{"compound": "Cu2Al5", "space_group": "R-3m", "system": "-1.6% biaxial strain in the (0001) plane", "method": "PBEsol", "computed electronic band gap [eV]": 0.00}
{"compound": "MoSe3", "space_group": "P6322", "method": "PBEsol+DMFT", "remark": "doubtful: the cell's symmetry or starting geometry may have kept it from a lower structure", "computed electronic band gap [eV]": 0.00}
{"compound": "rhombohedral KAgCl3", "space_group": "R-3c", "system": "initial structure: R-3c", "method": "HSE06", "computed electronic band gap [eV]": 0.00}
{"compound": "tetragonal Cs2HfBr5I", "space_group": "I4mm", "system": "-2% biaxial strain parallel to (110)", "method": "LDA", "computed electronic band gap [eV]": 2.54}
{"compound": "monoclinic PtPd2Zn6", "space_group": "C2/m", "system": "-2.25% equibiaxial strain in (001), other strain components zero", "method": "HSE06", "computed electronic band gap [eV]": 0.00}
{"compound": "tetragonal Co3Pd2Si5", "space_group": "P4/mmm", "method": "mBEEF", "computed electronic band gap [eV]": 0.00}
{"compound": "tetragonal Ca3Ag2Ga", "space_group": "P4/mmm", "method": "LDA", "computed electronic band gap [eV]": 0.00}
{"compound": "rhombohedral CuInSn2O6", "space_group": "R3", "system": "+2% uniaxial strain parallel to [11-20]", "method": "OFR2", "computed electronic band gap [eV]": 0.00}
{"compound": "hexagonal Ni5Cu", "space_group": "P-6m2", "system": "+1.5% equibiaxial strain in (0001), other strain components zero", "method": "HSE06", "computed electronic band gap [eV]": 0.00}
{"compound": "cubic perovskite BaFeO3", "system": "+2.4% uniaxial strain parallel to [111]", "method": "PBEsol", "computed electronic band gap [eV]": 0.00}
{"compound": "Ag9Cu3Sn4", "space_group": "Pm", "system": "-4.5% biaxial strain in the (010) plane, other dimensions held", "method": "r2SCAN", "computed electronic band gap [eV]": 0.00}
{"compound": "SrCaIr2Al6", "space_group": "Amm2", "method": "HSE06", "computed electronic band gap [eV]": 0.00}